{"formula": "dried amorphous SiO2 surface with strained, exposed Si and a free OH density of 1.4 nm⁻²", "case": "surface Si atom (bonded to 4 O, and to N of the adsorbate; 1.4 Å below the adsorbate-free surface's top heavy atom) beside intact adsorbed SiMe2(NMe2)2, coverage 0.69 per nm²", "xc": "r2SCAN on r2SCAN+rVV10 geometries", "remark": "one small patch, and a learned potential made the glass; the surface is metastable, as it has a lower form", "ground-state partial charge on Si from Bader analysis [e]": 3.20, "q_Bader(Si) with the core hole (hole charge included) [e]": 3.21}
{"formula": "p(2×2) asymmetric-dimer reconstruction of clean Si(100)", "case": "surface Si atom (bonded to 3 Si, and to Si of the adsorbate; 0.3 Å below the adsorbate-free surface's top heavy atom) beside reacted SiH3(NiPr2) (split into C6H16NSi (on Si) and H (on Si)), coverage 0.85 per nm²", "xc": "r2SCAN on r2SCAN+rVV10 geometries", "remark": "other products may be lower", "ground-state partial charge on Si from Bader analysis [e]": 0.02, "q_Bader(Si) with the core hole (hole charge included) [e]": -1.41}